DFT results

monoclinic Zn4S3Te in Cm / PET-MAD-S 1.6 (machine-learned potential) / VRH shear modulus G: 30.20 GPa / Young's modulus (Voigt–Reuss–Hill average): 78.55 GPa / Poisson's ratio (Voigt–Reuss–Hill average): 0.300 / speed of sound (longitudinal, polycrystalline): 4.778 km s⁻¹ / aggregate shear-wave velocity V_S: 2.553 km s⁻¹ / elastic-constant Debye temperature T_D: 304.2 K